1. MgZnSi2As4 [I-4], -3.6% uniaxial strain along [110]: DFT-PBEsol (remark: doubtful) electron effective mass m* 0.18 m_e
2. Sn2HfNbO6 [Fm-3m]: MACE-MPA-0 (machine-learned potential) volume 14 A^3/atom
3. brookite TiO2 [Pbca], -4.5% biaxial strain parallel to (001): DFT-PBE maximum first-shell bond length around titanium 2.086 angstrom, out-of-plane strain normal to (001) 4.593 %
4. rhombohedral ordered Si3.5Ge1.5C2 [R3m], -1.5% biaxial strain parallel to (0001): DFT-PBE out-of-plane strain normal to (0001) 0.944 %